substitutional carbon defect (C_Si) near the SiO2-on-SiC interface (4H polytype, (11-20) plane), z = 2.0 Å into a-SiO2 (z = 0 at interface 2), bonding neighbors: 1 C, 3 O | r²SCAN (remark: one site in one model; the same calculation in HSE06 missed its lab check) | (+1/0) charge transition level above the VBM of 4H-SiC: 0.79 eV